{"formula": "NbHfN2", "sg": "P-6m2, hexagonal", "case": "(11-20) facet, 6.1 Å slab", "xc": "PET-OMAD-S (machine-learned potential)", "surface energy γ [J/m^2]": 2.44}
{"formula": "In3ScAl2N6", "sg": "P31m", "case": "Hg substituting for In, 1 in 9", "xc": "r2SCAN+rVV10", "computed widest gap in the density of states around E_F [eV]": 1.128, "computed occupied-unoccupied gap [eV]": 0.000}